Relaxed structures from a DFT study of F on O's site next to La on Hf's site in HfSiO4 (I41/amd)

They can include metastable forms and reference structures, such as a clean host or a free molecule. Learned potentials proposed many of the starting structures, and made any amorphous part.

A periodic cell (FHf29LaO119Si30, charge +1, net moment 1 μB), relaxed in HSEsol:
180
Lattice="9.8199 3.2733 8.8908 3.2733 -9.8199 -8.8908 -3.2733 9.8199 -8.8908" pbc="T T T"
O -0.01 1.164 -15.868
O 1.216 -3.287 -14.433
O 1.202 -0.025 -13.74
Hf 3.263 0.006 -13.34
Si 0.004 3.248 -13.296
O 3.286 -2.063 -12.987
O 3.286 2.078 -12.922
O -0.006 4.467 -12.25
O 0.014 2.046 -12.229
Si 3.304 -3.285 -11.939
Si 3.277 3.294 -11.856
O 2.063 0.026 -11.454
O 4.473 0.041 -11.461
O -2.068 6.536 -11.42
O 2.006 -3.303 -10.98
O 4.544 -3.289 -10.93
O 2.068 3.316 -10.79
O 4.488 3.324 -10.79
Si 3.274 -6.784 -10.466
Si 3.271 0.127 -10.385
Hf 0.015 3.26 -10.36
Hf 6.535 3.271 -10.369
O 6.535 -1.203 -9.972
O 6.529 1.208 -9.961
O 0.012 5.337 -9.96
O 0.011 1.182 -9.949
F 3.301 -5.508 -9.439
O 3.26 -7.819 -9.27
O 3.273 -1.001 -9.256
O 3.272 1.34 -9.336
O 3.295 5.376 -9.289
La 3.211 -3.198 -8.881
Si 6.532 -0.003 -8.889
Hf 9.794 3.209 -8.882
Hf 3.282 3.321 -8.892
Si 0.009 6.549 -8.896
O 5.48 -3.291 -8.519
O 1.224 3.277 -8.486
O 5.341 3.287 -8.479
O 7.749 3.256 -8.477
O 5.29 -6.513 -7.834
O 1.193 -0.029 -7.809
O 5.336 0.012 -7.801
O 7.748 -0.014 -7.831
O -1.2 6.545 -7.829
O 1.222 6.563 -7.825
Si 6.625 -3.274 -7.405
Hf 3.268 0.043 -7.383
Si 0.016 3.261 -7.423
Si 6.544 3.265 -7.406
Hf 3.295 6.527 -7.417
Hf 3.274 -6.631 -7.288
O 9.81 2.033 -6.995
O 3.276 2.091 -7.003
O 3.288 4.5 -6.989
O 3.237 -4.567 -6.869
O 3.241 -1.998 -6.817
O 0.014 4.472 -6.363
O -0.019 8.62 -6.352
O 6.565 -4.479 -6.329
O 6.565 -2.07 -6.324
O 0.002 2.055 -6.346
O 6.548 2.063 -6.329
O 6.56 4.478 -6.342
Hf 0.009 6.549 -5.96
Hf 6.555 -6.531 -5.916
Si 3.265 -3.294 -5.866
Hf 6.54 -0.004 -5.929
Si 9.813 3.226 -5.911
Si 3.283 3.283 -5.924
Hf 6.549 6.52 -5.902
O 8.608 -0.014 -5.561
O 4.482 -6.604 -5.485
O 4.486 0.044 -5.491
O 2.049 0.058 -5.501
O 8.615 6.462 -5.479
O 2.093 6.588 -5.543
O 4.495 6.554 -5.535
O 8.617 -3.299 -4.861
O 2.074 3.281 -4.86
O 4.491 3.266 -4.855
O 2.058 9.8 -4.859
O 2.062 -3.296 -4.789
O 4.487 -3.299 -4.813
O 8.608 3.262 -4.844
Si 9.813 -0.014 -4.501
Hf 0.006 3.263 -4.498
Si 3.292 6.558 -4.453
Hf 6.545 -3.269 -4.444
Si 3.264 0.011 -4.44
Hf 6.551 3.26 -4.443
O 0.028 5.316 -4.103
O 6.542 -5.33 -4.046
O 6.567 -1.205 -4.019
O -0.03 1.2 -4.035
O 6.584 1.205 -4.02
O 6.538 5.32 -4.033
O 6.549 7.731 -4.013
O 9.827 -5.346 -3.37
O 3.254 -1.204 -3.374
O 9.772 -1.229 -3.437
O 3.262 1.21 -3.356
O 9.781 1.198 -3.432
O 3.308 5.333 -3.403
O 3.323 7.767 -3.388
Hf 9.797 -3.297 -2.981
Si 6.557 0.002 -2.951
Hf 3.296 3.276 -2.97
Hf 9.814 3.268 -2.959
Si 6.554 6.52 -2.951
Hf 3.266 9.817 -2.952
Hf 3.278 -3.279 -2.946
O 7.752 -3.264 -2.551
O 11.875 -3.32 -2.567
O 1.217 3.193 -2.576
O 5.342 3.256 -2.553
O 7.753 3.279 -2.552
O 5.34 -3.261 -2.543
O 5.335 9.807 -2.546
O 1.181 -0.004 -1.893
O 5.317 0.01 -1.908
O 5.352 6.521 -1.879
O 7.77 6.518 -1.891
O 7.743 0.005 -1.828
Hf 9.834 -0.017 -1.64
Si 6.545 -3.243 -1.478
Hf 3.229 0.001 -1.5
Si 6.548 3.273 -1.483
Hf 3.293 6.546 -1.488
Si 6.539 9.793 -1.473
O 9.841 -4.477 -1.067
O 3.27 -2.06 -1.074
O 9.812 -2.063 -1.113
O 9.778 2.035 -1.102
O 3.253 2.059 -1.057
O 3.265 4.468 -1.095
O 6.517 -2.043 -0.399
O 6.537 2.062 -0.414
O 6.548 4.467 -0.402
O 6.553 8.59 -0.406
O 6.534 11 -0.406
Si 9.844 -3.255 -0.011
Hf 6.397 0.031 -0.028
Si 9.813 3.233 -0.003
Si 3.248 3.279 0
Hf 6.579 6.531 -0.002
O 10.64 0.013 0.309
O 2.023 0 0.406
O 4.419 -0.005 0.405
O 4.574 6.545 0.439
O 8.634 6.527 0.4
O 8.291 -0.258 0.778
O 11.077 -3.224 1.044
O 8.646 -3.253 1.074
O 8.602 3.218 1.069
O 4.452 3.283 1.077
Si 3.216 0.011 1.486
Hf 6.533 3.289 1.482
Hf 6.543 9.787 1.467
Si 9.7 -0.053 1.585
O 6.591 -1.169 1.902
O 6.434 1.241 1.897
O 6.581 5.329 1.896
O 6.577 7.743 1.896
O 9.881 -1.241 2.631
O 3.24 1.22 2.551
O 9.794 1.185 2.589
Si 6.545 0.071 2.988
Hf 9.815 3.26 2.964
Si 6.558 6.537 2.963
O 5.333 3.292 3.377
O 7.747 3.256 3.369
O 7.762 0.042 4.032
O 7.76 6.542 4.038
Si 6.544 3.269 4.446
Hf 9.833 -0.017 4.498
O 9.821 2.054 4.856
O 6.533 2.061 5.516
Si 9.799 3.258 5.92
O 8.599 3.257 7

A periodic cell (FHf29LaO119Si30), relaxed in HSEsol:
180
Lattice="9.8199 3.2733 8.8908 3.2733 -9.8199 -8.8908 -3.2733 9.8199 -8.8908" pbc="T T T"
O -0.003 1.165 -15.864
O 1.202 -3.282 -14.407
O 1.204 -0.031 -13.735
Hf 3.268 0.004 -13.336
Si 0.001 3.247 -13.299
O 3.272 -2.063 -12.978
O 3.288 2.082 -12.919
O -0.002 4.468 -12.254
O 0.01 2.046 -12.233
Si 3.271 -3.286 -11.926
Si 3.28 3.297 -11.854
O 2.068 0.047 -11.452
O 4.477 0.044 -11.451
O -2.072 6.537 -11.436
O 1.989 -3.297 -10.958
O 4.552 -3.296 -10.958
O 2.07 3.324 -10.791
O 4.492 3.331 -10.791
Si 3.274 -6.785 -10.462
Si 3.273 0.143 -10.38
Hf 0.02 3.266 -10.365
Hf 6.542 3.271 -10.372
O 6.542 -1.204 -9.973
O 6.539 1.209 -9.959
O -0.001 5.338 -9.96
O 0.012 1.2 -9.947
F 3.282 -5.514 -9.431
O 3.268 -7.823 -9.269
O 3.278 1.359 -9.336
O 3.285 5.378 -9.292
O 3.268 -0.98 -9.249
La 3.269 -3.188 -8.896
Si 6.539 -0.003 -8.891
Hf 3.287 3.338 -8.882
Si -0.002 6.548 -8.892
O 5.525 -3.302 -8.528
O 1.227 3.284 -8.483
O 5.349 3.292 -8.479
O 7.759 3.262 -8.477
O 5.294 -6.512 -7.834
O 1.2 0.005 -7.798
O 5.343 0.015 -7.803
O 7.754 -0.015 -7.827
O -1.209 6.546 -7.82
O 1.208 6.552 -7.823
Si 6.656 -3.278 -7.405
Hf 3.272 0.048 -7.378
Si 0.021 3.265 -7.419
Si 6.552 3.275 -7.407
Hf 3.277 6.572 -7.409
Hf 3.273 -6.626 -7.288
O 9.812 2.033 -6.994
O 3.279 2.099 -6.998
O 3.287 4.511 -6.987
O 3.269 -4.572 -6.872
O 3.268 -1.989 -6.814
O 0.007 4.474 -6.358
O 6.58 -4.481 -6.328
O 6.576 -2.07 -6.332
O 0.006 2.062 -6.34
O 6.556 2.07 -6.335
O 6.561 4.487 -6.341
O -0.01 8.62 -6.348
Hf 6.557 -6.536 -5.914
Si 3.267 -3.294 -5.877
Hf 6.543 0 -5.929
Si 9.817 3.226 -5.908
Si 3.284 3.297 -5.923
Hf 6.535 6.546 -5.919
Hf -0.001 6.551 -5.946
O 4.482 -6.611 -5.485
O 8.608 -0.013 -5.535
O 2.052 0.057 -5.495
O 4.485 0.054 -5.496
O 2.069 6.547 -5.52
O 8.611 6.477 -5.483
O 4.484 6.557 -5.532
O 8.618 -3.293 -4.864
O 2.075 3.287 -4.855
O 4.492 3.273 -4.855
O 2.052 -3.306 -4.814
O 4.483 -3.302 -4.813
O 8.61 3.26 -4.844
O 2.051 9.821 -4.845
Si 9.807 -0.011 -4.451
Hf 0.004 3.266 -4.493
Si 3.28 6.549 -4.451
Hf 6.542 -3.267 -4.448
Si 3.268 0.012 -4.438
Hf 6.553 3.268 -4.445
O 0 5.313 -4.093
O 6.542 -5.329 -4.049
O 6.531 -1.204 -4.04
O -0.018 1.199 -4.03
O 6.551 1.21 -4.038
O 6.539 5.33 -4.038
O 6.557 7.741 -4.037
O 9.826 -5.342 -3.374
O 3.26 -1.207 -3.377
O 9.767 -1.229 -3.394
O 3.269 1.211 -3.354
O 9.771 1.203 -3.388
O 3.325 5.329 -3.396
O 3.315 7.763 -3.39
Hf 3.267 -3.277 -2.953
Hf 9.797 -3.28 -2.974
Si 6.529 0.003 -2.968
Hf 3.3 3.274 -2.968
Si 6.56 6.535 -2.965
Hf 3.266 9.819 -2.966
Hf 9.821 3.255 -2.95
O 7.746 -3.27 -2.561
O 11.875 -3.334 -2.564
O 1.219 3.203 -2.569
O 5.345 3.261 -2.555
O 5.334 9.808 -2.557
O 5.334 -3.26 -2.543
O 7.756 3.275 -2.549
O 1.194 -0.011 -1.892
O 5.314 0.006 -1.904
O 7.727 0 -1.891
O 5.361 6.539 -1.891
O 7.775 6.532 -1.902
Si 6.543 -3.247 -1.483
Hf 3.256 0.001 -1.484
Hf 9.784 -0.012 -1.499
Si 6.549 3.27 -1.48
Hf 3.302 6.546 -1.5
Si 6.54 9.794 -1.484
O 9.842 -4.486 -1.065
O 3.263 -2.063 -1.071
O 9.811 -2.082 -1.095
O 3.25 2.064 -1.058
O 9.82 2.061 -1.076
O 3.278 4.469 -1.093
O 6.54 -2.045 -0.41
O 6.524 2.068 -0.407
O 6.553 4.473 -0.408
O 6.557 8.593 -0.409
O 6.535 10.998 -0.409
Si 9.838 -3.272 -0.002
Hf 6.492 0.01 -0.005
Si 3.254 3.281 0.002
Si 9.822 3.261 0.008
Hf 6.593 6.532 -0.008
Hf 6.536 13.024 0.01
O 2.038 -0.003 0.413
O 4.443 0.012 0.402
O 8.481 0.006 0.445
O 10.834 -0.048 0.366
O 4.605 6.546 0.442
O 8.641 6.53 0.4
O 8.635 -3.268 1.074
O 11.07 -3.242 1.056
O 4.455 3.282 1.081
O 8.607 3.252 1.073
Si 3.246 0.01 1.483
Si 9.702 -0.013 1.488
Hf 6.541 3.269 1.481
Hf 6.542 9.786 1.485
O 6.503 -1.202 1.9
O 6.491 1.218 1.901
O 6.588 5.322 1.899
O 6.588 7.741 1.898
O 9.77 -1.215 2.569
O 3.247 1.219 2.554
O 9.79 1.195 2.56
Si 6.523 0.008 2.967
Hf 9.817 3.258 2.964
Si 6.561 6.532 2.964
O 5.338 3.279 3.376
O 7.752 3.261 3.373
O 7.739 0.013 4.03
O 7.76 6.542 4.043
Hf 9.81 -0.012 4.449
Si 6.548 3.27 4.446
O 9.821 2.052 4.849
O 6.543 2.066 5.521
Si 9.811 3.253 5.921
O 8.609 3.256 6.999
